{"formula": "rock-salt SnSe", "sg": "Fm-3m", "measured": "SnSe (B29, Pnma): band gap = 0.88 eV", "xc": "r²SCAN+rVV10", "calculated band gap [eV]": 0.00}
{"formula": "LiSiAsO5", "sg": "No. 2", "xc": "HSE06", "calculated band gap [eV]": 5.84}
{"formula": "GaAl6Sb7", "sg": "No. 160", "xc": "r2SCAN", "calculated band gap [eV]": 1.04}
{"formula": "Zn4Ta2O9", "sg": "No. 165", "xc": "HSE06", "calculated band gap [eV]": 4.81}
{"formula": "sodium tetrachloromercurate", "sg": "No. 65", "xc": "DD-r²SCANH with spin-orbit coupling", "calculated band gap [eV]": 5.39}
{"formula": "La2O2(O2)", "sg": "No. 2", "xc": "HSE06", "calculated band gap [eV]": 5.29}
{"formula": "Hg3As2Se6", "sg": "No. 217", "xc": "HSE06", "calculated band gap [eV]": 2.17}
{"formula": "dicobalt silicide", "sg": "No. 225", "measured": "Co2Si (Pnma): band gap = 0 eV (metallic, no gap)", "xc": "r2SCAN", "calculated band gap [eV]": 0.00}